Simulation summary

Compound	Space group	Case	Functional	Remark	Energy of substitution [eV]
orthorhombic ZrCo6Ge6	Immm, #71	Si incorporated on the Ge sublattice (site 3 of 3), 1/12 substitution	r2SCAN+SOC	doubtful: it includes the strain energy of another functional's geometry	-0.66
Zr3Ni8Al	Cm	Nb substituting for Zr (next to 1 Al, 12 Ni and 3 Zr), 1 in 9	PET-OMat-S (machine-learned potential)	-	0.91
Ag4Hg3Sn2Se9	P1	Cu substituting for Hg (site 1 of 3), 1 in 6	PBEsol	-	0.20
tetragonal Ag2InAsTe4	I-4, #82	Bi incorporated on the As sublattice, 1/4 substitution	TM	-	-0.65
tetragonal MgPd2Ag	P4/mmm, #123	Au incorporated on the Pd sublattice, 1/16 substitution	LDA	doubtful: it includes the strain energy of another functional's geometry	-0.19
chalcopyrite CuBSe2	-	Hg incorporated on the B sublattice, 1/8 substitution	r2SCAN	-	0.90
cotunnite hafnium oxide	Pnma, #62	Te incorporated on the Hf sublattice, 1/8 substitution	HSE06	doubtful	8.85
tetragonal SrAgCuSi2	I-4m2, #119	Pb incorporated on the Si sublattice, 1/10 substitution	r2SCAN+rVV10+SOC	doubtful: it includes the strain energy of another functional's geometry	0.44
chalcopyrite CdSnP2	I-42d	Bi substituting for Cd, 1 in 8	PBEsol	-	2.00
monoclinic Sc2TiRu3Si3	Cm, #8	Ni incorporated on the Si sublattice (next to 3 Ru, 4 Sc and 2 Ti), 1/9 substitution	SevenNet-0 (machine-learned potential)	-	1.53
Ti3NSe	Cmcm	Br substituting for Se, 1 in 6	MS-PBEl	doubtful: it includes the strain energy of another functional's geometry	2.44
tetragonal RuSn2	I4/mcm, #140	Y incorporated on the Ru sublattice, 1/8 substitution	r2SCAN	-	-0.38
rhombohedral PtPd3In4	R3, #146	Co incorporated on the Pd sublattice, 1/12 substitution	r2SCAN	-	1.63
trigonal InSiTe3	P-31m, #162	Bi incorporated on the In sublattice, 1/6 substitution	HSE06	doubtful: it includes the strain energy of another functional's geometry	0.35
rhombohedral Ta2CrCo3	R-3m, #166	Fe incorporated on the Co sublattice, 1/12 substitution	PBEsol	-	-0.05
monoclinic Rb2Ag2GeS4	C2/c, #15	Na incorporated on the Ag sublattice (site 1 of 2), 1/8 substitution	MACE-MPA-0 (machine-learned potential)	-	-1.37